1. zinc-blende gallium(III) phosphide [F-43m, No. 216], hydrogen–sulfur complex (H_{i}–S_{P}), charge 0, atom: P with 4 Ga at 2.33 to 2.37 Å, 2.8 Å from the defect: r2SCAN meta-GGA ground-state Bader charge of P -0.79 e, Bader charge difference Δq of P (defective minus pristine crystal) 0.01 e